Simulation summary

* (110)-stacked superlattice of perovskite-structured SrTiO3 and SrZrO3, 1:3 cation layers per repeat, no external stress: r2SCAN+rVV10 (remark: not checked against measurements) E_form from 0.25 perovskite-type SrTiO3 and 0.75 perovskite-type SrZrO3 58.9 meV per formula unit